DFT results

compound, space group, case, functional, result, expt.
Ga2NP, P3m1, -, GGA-PBEsol, lattice parameter a 3.511 Å; lattice parameter c 11.60 Å; ρ 4.946 g/cm³; ⟨dNN⟩ 2.081 Å, -
CdI2-type PdTe2, -, external pressure of 8 GPa, r²SCAN, calculated Eg 0.0 eV, "PdTe2 (C6, P-3m1) at ambient pressure: band gap 0 eV (a metal, no gap)"